Computed values

Within r2SCAN+rVV10, orthorhombic Ba₃FeS₅ [Pnma] (T = 300 K) is found to have a cubic-to-harmonic force ratio in percent at classical thermal displacements of 22, a percent of heat-carrying phonon scattering due to four-phonon processes of 8 and a percentage contribution of tunneling to thermal conductivity of 32.
monoclinic TiSe₃ [P2₁/m] (T = 600 K) was studied in r2SCAN+rVV10, where its cubic-to-harmonic force ratio in percent at classical thermal displacements equals 26, its percent of heat-carrying phonon scattering due to four-phonon processes equals 20 and its percentage contribution of tunneling to thermal conductivity equals 10.
alpha-In(IO₃)₃ (T = 300 K) was studied in r2SCAN meta-GGA, where its cubic-to-harmonic force ratio in percent at classical thermal displacements equals 16, its percent of heat-carrying phonon scattering due to four-phonon processes equals 18 and its percentage contribution of tunneling to thermal conductivity equals 33.
Within r2SCAN meta-GGA, L1₂-ordered Pt₃Ag (T = 300 K) is found to have a cubic-to-harmonic force ratio in percent at classical thermal displacements of 16, a percent of heat-carrying phonon scattering due to four-phonon processes of 9 and a percentage contribution of tunneling to thermal conductivity of 3.